Computed values

crystal	space group	case	theory	remark	result
Ba3Fe2InO9 (barium iron indium oxide)	P-3m1, no. 164	Mn dopant on a Fe site (Mn_Fe), 1 out of 4	r²SCAN+rVV10	-	density of electronic states g(E) within roughly 0.4 eV on either side of the Fermi level 0.133 states/eV per atom; spin polarisation in the vicinity of the Fermi level 35.66 %; total magnetization of the cell 13 Bohr magnetons; largest local spin magnetic moment μ_spin 3.041 Bohr magnetons
KNa4I5 (potassium sodium iodide)	Immm, no. 71	-	HISS	-	theoretical max. energy gap near E_F 5.026 eV; theoretical energy separation between the highest filled and lowest empty states 5.026 eV
intermetallic Ta2W3Mo2(10-11) slab	R-3m, no. 166	11.4 Å thick film	DFT-PBEsol	-	surface energy 3.62 J/m^2
WMoSSe3	P2/m	-	optB88-vdW	doubtful	effective mass of electrons 0.62 mₑ